[PET-MAD-S 1.6 (machine-learned potential)] CdSeTe4Zn4 (R3m), (10-10) biaxial strain, ε = -2.4% (remark: without LO-TO splitting): maximum zone-center phonon frequency (no LO-TO splitting) = 229 cm⁻¹